Computed values

formula; system; method; remark; result
single H2S molecule on a free-standing h-BN monolayer with a pore formed by removing one six-membered ring and passivating each of the 6 edge atoms with one H; at the transition state for passing through; r2SCAN+rVV10; -; "harmonic wavenumber ν̃ of the highest-frequency guest mode (rigid membrane) 2697 cm-1; ω_harm of the guest (2nd highest mode, fixed sheet) 2645 cm-1; 3rd highest harmonic wavenumber of the guest with the sheet frozen 1198 cm-1; 4th highest harmonic frequency from the guest-only partial Hessian 556 cm-1; 5th highest harmonic frequency from the guest-only partial Hessian 401 cm-1; 6th highest harmonic frequency from the guest-only partial Hessian 315 cm-1"
one H2S molecule on free-standing graphene with a six-atom hole (one ring) whose 6 rim atoms are replaced by N; at the transition state for passing through; r2SCAN+rVV10; the molecule can also react with the sheet; "harmonic wavenumber ν̃ of the highest-frequency guest mode (rigid membrane) 2724 cm-1; ω_harm of the guest (2nd highest mode, fixed sheet) 2463 cm-1; 3rd highest harmonic wavenumber of the guest with the sheet frozen 1048 cm-1; 4th highest harmonic frequency from the guest-only partial Hessian 522 cm-1; 5th highest harmonic frequency from the guest-only partial Hessian 227 cm-1; 6th highest harmonic frequency from the guest-only partial Hessian 208 cm-1"
single Xe atom interacting with a perfect free-standing graphene monolayer; at the transition state for passing through; r2SCAN+rVV10; bonds of the sheet break open; "harmonic wavenumber ν̃ of the highest-frequency guest mode (rigid membrane) 264 cm-1; ω_harm of the guest (2nd highest mode, fixed sheet) 157 cm-1"
lone N atom on a substrate-free monolayer of hexagonal BN with one vacant B site; at the transition state for passing through; r2SCAN+rVV10; changing places with one of the sheet's atoms may be far easier; "harmonic wavenumber ν̃ of the highest-frequency guest mode (rigid membrane) 1065 cm-1; ω_harm of the guest (2nd highest mode, fixed sheet) 1065 cm-1; harmonic wavenumber of the guest with the sheet held still (3rd highest mode, negative if imaginary) -526 cm-1"
one He atom on free-standing pristine monolayer 1T-PtSe2; at the transition state for passing through; r2SCAN+rVV10; bonds of the sheet break open; "harmonic wavenumber ν̃ of the highest-frequency guest mode (rigid membrane) 782 cm-1; ω_harm of the guest (2nd highest mode, fixed sheet) 705 cm-1; imaginary wavenumber along the reaction path (frozen sheet) 285 cm-1"
one Ne atom on free-standing monolayer h-BN with a ten-atom hole (two fused rings) whose 8 rim atoms each carry one H; the relaxed defect's two sides differ, and one is called the upper, at the transition state for passing through; r2SCAN+rVV10; -; "harmonic wavenumber ν̃ of the highest-frequency guest mode (rigid membrane) 170 cm-1; ω_harm of the guest (2nd highest mode, fixed sheet) 130 cm-1"
defect-free freestanding 1H-WS2 monolayer with one N atom on it; at the transition state for passing through; r2SCAN+rVV10; bonds of the sheet break open; "harmonic wavenumber ν̃ of the highest-frequency guest mode (rigid membrane) 824 cm-1; ω_harm of the guest (2nd highest mode, fixed sheet) 561 cm-1; 3rd highest harmonic wavenumber of the guest with the sheet frozen 425 cm-1"
one Br atom on free-standing monolayer h-BN with a four-atom hole (one N and its three neighbours) whose 6 rim atoms are replaced by O; at the transition state for passing through; r2SCAN+rVV10; within the noise; harmonic wavenumber of the guest with the sheet held still (3rd highest mode, negative if imaginary) -80 cm-1
one Ar atom on free-standing graphene with a divacancy whose 4 rim atoms are replaced by O; at the transition state for passing through; r2SCAN+rVV10; -; "harmonic wavenumber ν̃ of the highest-frequency guest mode (rigid membrane) 375 cm-1; ω_harm of the guest (2nd highest mode, fixed sheet) 297 cm-1; imaginary wavenumber along the reaction path (frozen sheet) 164 cm-1"
one Kr atom on free-standing monolayer h-BN with a six-atom hole (one ring) whose 6 rim atoms each carry one H; at the transition state for passing through; r2SCAN+rVV10; -; "harmonic wavenumber ν̃ of the highest-frequency guest mode (rigid membrane) 148 cm-1; ω_harm of the guest (2nd highest mode, fixed sheet) 144 cm-1"
one H atom on free-standing pristine monolayer h-BN; where it lands; r2SCAN+rVV10; within the noise; "harmonic wavenumber ν̃ of the highest-frequency guest mode (rigid membrane) 171 cm-1; harmonic wavenumber of the guest with the sheet held still (2nd highest mode, negative if imaginary) -119 cm-1"
single H2 molecule on pristine free-standing 2D SiO2 (hexagonal bilayer); at the transition state for passing through; r2SCAN+rVV10; -; "harmonic wavenumber ν̃ of the highest-frequency guest mode (rigid membrane) 4482 cm-1; ω_harm of the guest (2nd highest mode, fixed sheet) 518 cm-1; 3rd highest harmonic wavenumber of the guest with the sheet frozen 517 cm-1; imaginary wavenumber along the reaction path (frozen sheet) 295 cm-1"
one He atom on free-standing monolayer 1H-WSe2 with two Se vacancies, one in each face and as close as they can be; at the transition state for passing through; r2SCAN+rVV10; bonds of the sheet break open; "harmonic wavenumber ν̃ of the highest-frequency guest mode (rigid membrane) 781 cm-1; ω_harm of the guest (2nd highest mode, fixed sheet) 680 cm-1"
Br/V_C-graphene (one Br atom, single vacancy, free-standing sheet); at the transition state for passing through; r2SCAN+rVV10; -; "harmonic wavenumber ν̃ of the highest-frequency guest mode (rigid membrane) 383 cm-1; ω_harm of the guest (2nd highest mode, fixed sheet) 342 cm-1; harmonic wavenumber of the guest with the sheet held still (3rd highest mode, negative if imaginary) -167 cm-1"
one He atom on free-standing monolayer h-BN with a four-atom hole (one N and its three neighbours) whose 6 rim atoms each carry one H; at the transition state for passing through; r2SCAN+rVV10; -; "harmonic wavenumber ν̃ of the highest-frequency guest mode (rigid membrane) 408 cm-1; ω_harm of the guest (2nd highest mode, fixed sheet) 296 cm-1; imaginary wavenumber along the reaction path (frozen sheet) 145 cm-1"
lone O atom on a substrate-free monolayer of hexagonal BN with one vacant N site; the relaxed defect's two sides differ, and one is called the upper, where it lands from above; r2SCAN+rVV10; -; "harmonic wavenumber ν̃ of the highest-frequency guest mode (rigid membrane) 856 cm-1; ω_harm of the guest (2nd highest mode, fixed sheet) 697 cm-1; 3rd highest harmonic wavenumber of the guest with the sheet frozen 311 cm-1"
lone Cl atom on a single substrate-free layer of pristine 2D h-BN; at the transition state for passing through; r2SCAN+rVV10; bonds of the sheet break open; "harmonic wavenumber ν̃ of the highest-frequency guest mode (rigid membrane) 488 cm-1; ω_harm of the guest (2nd highest mode, fixed sheet) 225 cm-1"
one Ne atom on free-standing graphene with a divacancy whose 4 rim atoms are replaced by O; at the transition state for passing through; r2SCAN+rVV10; -; "harmonic wavenumber ν̃ of the highest-frequency guest mode (rigid membrane) 440 cm-1; ω_harm of the guest (2nd highest mode, fixed sheet) 431 cm-1; imaginary wavenumber along the reaction path (frozen sheet) 215 cm-1"
one Ne atom on free-standing monolayer 1H-WS2 with two S vacancies, one in each face and as close as they can be; at the transition state for passing through; r2SCAN+rVV10; "bonds of the sheet break open; new bonds form within the sheet"; "harmonic wavenumber ν̃ of the highest-frequency guest mode (rigid membrane) 320 cm-1; ω_harm of the guest (2nd highest mode, fixed sheet) 166 cm-1"
lone B atom on a substrate-free pristine SiO2 bilayer with a hexagonal lattice; where it lands; r2SCAN+rVV10; within the noise; 3rd highest harmonic wavenumber of the guest with the sheet frozen 96 cm-1